formula; space group; case; method; remark; specific surface energy [J m⁻²]
Ta2Ge; I4/mcm; (1 0 1) slab, 4.0 Å film; hybrid DFT (HSE06); doubtful: it includes the strain energy of another functional's geometry; 2.15
W3Al8; C2/m; (1 0 0) slab, 13.4 Å film; r2SCAN+SOC; -; 2.50
Pt4Ag; R-3m; (10-11) slab, 9.5 Å film; BEEF-vdW; doubtful: it includes the strain energy of another functional's geometry; 1.59
ZrGa2Al3; C2/c; (001) surface, 15.6 Å film; DFT-PBEsol; -; 0.94